DFT results

1. Nb<sub>3</sub>AlC (Cmcm, #63), interstitial hydrogen: DFT (r2SCAN) binding energy of a single interstitial H atom 0.35 eV, V(host + one H atom) − V(host) 1.3 Å^3, change in total magnetic moment of the cell on adding one H atom 0.00 μB
2. TiTa3C4 (Pm-3m), (100) surface: DFT (r2SCAN) surface formation energy 1.69 J/m^2
3. BaLaGaO<sub>4</sub> (P2<sub>1</sub>2<sub>1</sub>2<sub>1</sub>, #19), neutral missing oxygen atom, oxygen chemical potential at its upper limit: DFT (r2SCAN) E<sub>form</sub> 4.74 eV
4. gadolinium dihydride (GdH<sub>2</sub>) (Fm-3m, #225): DFT (r2SCAN) calculated density 7.16 g/cm3, decomposition energy ΔE<sub>d</sub> (compound minus competing phases) -23 meV atom⁻¹, cohesive energy 3.64 eV/atom, total DOS at the Fermi energy 0.24 per eV per atom [experiment: density = 7.08 g/cm³]
5. GeS<sub>3</sub> (P2<sub>1</sub>/m, #11), wavelength: 450: hybrid DFT (HSE06) 450 nm refractive index calculated with the HSE06 hybrid functional 3.24, Δn at 450 nm (HSE06 bands) 0.465
6. CaGd<sub>4</sub>O<sub>7</sub> (C2/m, #12): DFT (r2SCAN) calculated energy band gap 3.06 eV
7. (110) AgMg<sub>2</sub>AlTe<sub>4</sub> surface (I-42m, #121): DFT (r2SCAN) surface formation energy 0.36 J/m^2
8. HfCu2P2 (P-3m1), (10-13) surface: DFT (r2SCAN) workfunction 4.40 eV
9. Li<sub>3</sub>Mn(IO<sub>3</sub>)<sub>6</sub> (P-1, #2): DFT (r2SCAN) maximum on-site magnetic moment 3.27 μB, μ<sub>0M</sub> 0.00 T, energy of the lowest non-ferromagnetic order relative to the ferromagnetic state -2 meV per magnetic atom
10. Mn16O31Cl (Fmm2): r2SCAN+U maximum on-site magnetic moment 2.69 μB, μ<sub>0M</sub> 0.01 T, Fermi-level spin polarization magnitude 15 %, energy of the lowest non-ferromagnetic order relative to the ferromagnetic state -14 meV per magnetic atom
11. La<sub>3</sub>ScO<sub>6</sub> (R-3, #148): hybrid DFT (HSE06) calculated minimum direct band gap 5.63 eV, calculated density 5.64 g/cm3, decomposition energy ΔE<sub>d</sub> (compound minus competing phases) 32 meV atom⁻¹
12. CuMnHfSe<sub>4</sub> (Imma, #74): DFT (r2SCAN) modulus of elasticity in shear 25 GPa, Young's modulus 66 GPa
13. PdN6O14 (P21/c): DFT (r2SCAN) calculated density 2.41 g/cm3, decomposition energy ΔE<sub>d</sub> (compound minus competing phases) 45 meV atom⁻¹, cohesive energy 3.65 eV/atom
14. NaYI₄ (P2/c), (110) facet: DFT (r2SCAN) surface formation energy 0.09 J/m^2
15. TaNb<sub>2</sub>C<sub>3</sub> (C2/m, #12): DFT-PBEsol bulk modulus 329 GPa
16. NaTbP<sub>2</sub>S<sub>6</sub> (P-1, #2): DFT (r2SCAN) calculated density 3.18 g/cm3, decomposition energy ΔE<sub>d</sub> (compound minus competing phases) -33 meV atom⁻¹